Simulation summary

transition-state theory with Eckart tunneling on CCSD(T)//ωB97X-D3(BJ) predicts that the bimolecular gas-phase exchange WH(O)F3 + BH3 → WH2(O)F2 + BH2F (remark: not checked against measurements; in ωB97M-V at 300 °C it's limited by collisions, so only an upper bound; overstated, as the saddle lies below the reactants; its basis overbinds saddles with such heavy atoms, so the barrier is probably too low) has a log10 of the rate constant in cm³ molecule⁻¹ s⁻¹ (100 °C, high-pressure limit) of -9.2, a log10 of the rate constant in cm³ molecule⁻¹ s⁻¹ (200 °C, high-pressure limit) of -9.2, a log10 of the rate constant in cm³ molecule⁻¹ s⁻¹ (300 °C, high-pressure limit) of -9.2 and a log10 of the rate constant in cm³ molecule⁻¹ s⁻¹ (400 °C, high-pressure limit) of -9.2.